Computed values

When a film with its surfaces parallel to the (100) planes of ordered PtGe$_{0.5}$Si$_{0.5}$ (~7 Å slab cut parallel to {110} of the tetragonal parent structure, with Ta occupying the outermost Ge sites) is calculated with DFT (PBEsol), the workfunction is 4.69 eV.